crystal; symmetry; theory; result
AsS2; C2/m; r²SCAN+rVV10; "mean Bader basin volume (As) 18.1 Å³; mean Bader basin volume (S) 23.2 Å³"
V₂USe₆; C2/m; r²SCAN+rVV10; "mean Bader basin volume (U) 19.2 Å³; mean Bader basin volume (V) 10.4 Å³; mean Bader basin volume (Se) 30.0 Å³"
FeZrP; P4/nmm; r2SCAN meta-GGA; "mean Bader basin volume (Zr) 14.3 Å³; mean Bader basin volume (Fe) 11.2 Å³; mean Bader basin volume (P) 18.8 Å³"
AgRa₂IO₆; Fm3̄m; r2SCAN meta-GGA; "mean Bader basin volume (Ag) 16.3 Å³; mean Bader basin volume (Ra) 26.2 Å³; mean Bader basin volume (I) 8.6 Å³; mean Bader basin volume (O) 13.5 Å³"